* NaCo4Al2As2 in P4/mmm: DFT-r2SCAN density 6.22 g/cm³, energy above competing phases 98 meV/atom, cohesive energy 3.97 eV/atom, states at Fermi level 0.20 per eV per atom
* TiFeSi in Pnma: DFT-r2SCAN density 5.45 g/cm³, energy above competing phases -35 meV/atom, cohesive energy 5.32 eV/atom, states at Fermi level 0.25 per eV per atom; vs experimental value: TiFeSi (ordered Fe2P-type superstructure, orthorhombic, Ima2): density 5.57 g/cm³ (directly measured density)